Computed values

rev-vdW-DF2//r2SCAN+rVV10 gives the reaction O-H* + InMe3 → O-InMe2* + CH4 (InMe3 = trimethylindium) on amorphous SiO2 surface bearing 4.1 OH groups per nm² (supercell area of 1.45 nm²) (remark: r2SCAN+rVV10 missed its lab check on barriers; one patch of a glass that a learned potential made; the slab has a lower form) an activation barrier relative to the adsorbed state of 0.13 eV and a transition-state energy referenced to the reactants at infinite separation of -0.50 eV.
r2SCAN+rVV10 gives the reaction PH2(tBu) → PH2* + tBu* (opening one of the surface's Si-Si bonds; PH2(tBu) = (tert-butyl)phosphine) on H/Si(100)-(2×1) at one H per dimer atom (supercell area of 1.18 nm²) (remark: this method missed its lab check on barriers) an activation barrier relative to the adsorbed state of 2.11 eV and a transition-state energy referenced to the reactants at infinite separation of 1.79 eV.